Calculated properties

pristine Cu(100), ordered monolayer of the alcohol C18H38O (R-OH → RO* + ½ H2, R = octadecyl), 5.26 × 10¹⁴ molecules/cm², 2 per cell by rev-vdW-DF2 (remark: this kind of calculation missed its lab check; such changes were mostly too negative) => work-function modification Δϕ due to the coating -1.34 eV
amorphous In-Zn-O with In:Zn = 1:5, O atom (bonded to 1 In and 3 Zn; 3.74 Å from the defect) at an O vacancy holding one H (charge -1; as H on metal; the missing O was bonded to 1 In and 3 Zn; nearest metals Zn at 1.7 Å, Zn at 1.9 Å, In at 2.1 Å, Zn at 2.6 Å and Zn at 2.9 Å) by LAK on r2SCAN geometries (remark: such values missed their lab check; a learned potential made the glass; it may ionize in a larger cell; metals trap two of the electrons, and in HSE06 such forms are almost never as stable as charge +1) => ¹⁷O quadrupolar coupling constant C_Q 2.05 MHz
polar orthorhombic hafnia (Pca2₁, #29), C-for-O substitution (CO), O site surrounded by 4 Hf atoms averaging 2.18 Å away, m_tot(q = +2) = 0 μB, m_tot(q = +1) = 1 μB, q = +1 not in its ground-state configuration by HISS + one-dimensional multiphonon theory with HSE06 coupling (remark: it has rearranged away from the named sites; from an extrapolated curve; near or past the s-wave limit, so it only shows fast capture; such values missed their lab check badly, and real capture can be far faster) => electron-capture cross section of the +2 charge state at 300 K, direct multiphonon process 1.5e-14 cm²
diamond (carbon), defect pair of a substitutional N impurity and a substitutional Ge impurity (NC–GeC), charge 0, spin 1/2, about Cs symmetry, nucleus: C with 3 C at 1.49 Å, with the most spin by PBEsol on HSE06 geometries => isotropic ¹³C hyperfine coupling constant 131 MHz, b(¹³C) (where A∥ = a + 2b) 59.2 MHz, ∫(ρ↑ − ρ↓) dV over the atom's Voronoi cell 0.495 electrons
a-InGaZnO₄ with 6.9 surface OH sites per nm², band of the symmetric C-H stretch of CH3 bonded to Si (3 modes per cell) at the reacting site after the step O-H* + SiMe3(NMe2) → O-SiMe3* + HNMe2, supercell cross-section 1.2 nm² by DFT-PBEsol (remark: not checked against measurements; one small patch, and a learned potential made the glass; the product may have lower forms) => out-of-plane IR intensity per cell 4.1 km/mol
H_O in a-SnZnO (Sn:Zn = 1:2), per-site values, averaged by r2SCAN + transition-state theory (remark: a learned potential made the glass; not checked against measurements) => log10 of the hop rate (s⁻¹) for the lowest-barrier H jump between metal atoms, charge state +1, 100 °C -9.9, log10 of the hop rate (s⁻¹) for the lowest-barrier H jump between metal atoms, charge state +1, 250 °C -3.2, log10 of the hop rate (s⁻¹) for the lowest-barrier H jump between metal atoms, charge state +1, 400 °C 0.5
Cl segregated at the Σ9 (221)[11̄0] symmetric tilt grain boundary in bcc W, one impurity atom per 0.90 nm² by DFT-PBEsol (remark: the same calculation in r2SCAN missed its lab check) => segregation energy at the preferred site with respect to the substitutional position in bulk W (negative = exothermic) -3.09 eV
α-cristobalite SiO₂(101) surface with 4.9 single silanol groups per nm², band of the rock of CH3 bonded to Si (mixed with the antisymmetric Si-C stretch of CH3 bonded to Si; the 3rd highest in wavenumber of 3 such; 2 modes per cell) at the reacting site before the step O-SiMe3* + Sn(NMe2)4 → O-Sn(NMe2)3* + SiMe3(NMe2) (earlier: SiMe3(NMe2) binds at O-H and loses NMe2 as HNMe2), supercell cross-section 1.6 nm² by r2SCAN+rVV10 (remark: such values missed their lab check in r2SCAN+rVV10) => harmonic wave number of the lowest-energy mode in the band 665 cm^-1, maximum harmonic wavenumber among the band's modes 694 cm^-1